Computed values

crystal & system & functional & remark & result \\
\hline
boron–silicon neutral-atom pair in isolation & lowest potential curve found, separated-atom asymptote set to zero & scalar-relativistic MP2 & not checked against measurements & V(r = 1.3 Å) 4.637 eV; V(r = 1.5 Å) -0.686 eV; V(r = 1.6 Å) -2.073 eV \\
O-deficient, Mg-doped monoclinic HfO$_2$ (P21/c), 3.12% of cation sites holding Mg and 1.56% of O sites empty for charge neutrality & in-plane lattice fixed to the polar phase's (111) plane at -3% biaxial strain, most stable orientation of this phase, one Hf$_{31}$MgO$_{63}$ special quasirandom structure & r²SCAN & not checked against measurements; the monoclinic phase is strongly distorted & ε$_r$^S (static, mean) 19.4; clamped out-of-plane static permittivity, long axis ≈55° and twofold axis ≈55° from the film normal, normal within its acute angle 19.2; ε$_∞$ (mean) 4.49; lowest principal low-frequency permittivity at constant strain, electronic plus ionic 14.7; middle eigenvalue of the static dielectric tensor at fixed strain 19.0; ε$_{max}$^S (static, largest principal value) 24.4 \\
Al,Ga-codoped polar orthorhombic (Pca2_1) Hf$_{0.5}$Zr$_{0.5}$O$_2$ with Al on 3.12% and Ga on 3.12% of the cation sites and compensating vacancies on 1.56% of the O sites & fully relaxed, one Hf$_{15}$Zr$_{15}$AlGaO$_{63}$ SQS, uniform shift-across (SA) switching path through Pbcm, O passing through the cation planes & HSE06 on r²SCAN+rVV10 geometries & - & calculated band gap (at the transition state) 4.98 eV \\
O-deficient monoclinic Hf$_{0.75}$Zr$_{0.25}$O$_2$ (P21/c) with 6.25% of O sites vacant and uncompensated & unstressed, disorder represented by a single Hf$_{24}$Zr$_8$O$_{60}$ quasirandom cell & PBEsol & not checked against measurements & ε$_r$^S (static, mean) 19.7; ε$_∞$ (mean) 6.09; lowest principal low-frequency permittivity at constant strain, electronic plus ionic 16.3; middle eigenvalue of the static dielectric tensor at fixed strain 20.1; ε$_{max}$^S (static, largest principal value) 22.8 \\